rhombohedral V6C3N (R3, No. 146) / GGA-PBEsol / bulk modulus 285 GPa
La2PtAu (R-3m) / PET-OMat-S (machine-learned potential) / bulk modulus 60 GPa
hexagonal ScAg5 (P-62m, No. 189) / GGA-PBEsol / bulk modulus 110 GPa
cubic NaAgTe (F-43m, No. 216) / GGA-PBEsol / bulk modulus 37 GPa
Mg3HfZrTiN6 (C2) / GGA-PBEsol / bulk modulus 196 GPa
orthorhombic Ca2PbSb2 (Immm, No. 71) / HISS / bulk modulus 44 GPa
tetragonal Sc4PtAg3 (P4/mmm, No. 123) / PET-OMat-S (machine-learned potential) / bulk modulus 87 GPa
WNi3 (Pm-3n) / HSE / bulk modulus 271 GPa